{"formula": "rhombohedral Hf8C4N", "sg": "R-3m, no. 166", "xc": "HISS", "remark": "doubtful: the average over energy may be far from the value at the Fermi level itself, and can even change the other way", "N(E) within ~0.4 eV of E_F [states/eV per atom]": 0.257}
{"formula": "Y3Pd2Zn", "sg": "P-3m1", "xc": "PET-MAD-S 1.6 (machine-learned potential)", "second-order elastic constant C44 [GPa]": 29.25, "polycrystalline Poisson's ratio ν (Hill average)": 0.322, "speed of sound (longitudinal, polycrystalline) [km s⁻¹]": 4.067, "isotropic aggregate V_S [km s⁻¹]": 2.082, "Debye temperature from elastic wave velocities [K]": 249.1}
{"formula": "orthorhombic Ti3Ge", "sg": "Cmcm, no. 63", "xc": "PBEsol", "bulk modulus [GPa]": 134}
{"formula": "tetragonal La2PdPtGa4Al8", "sg": "I4/mmm, no. 139", "xc": "PBEsol", "calculated energy band gap [eV]": 0.00}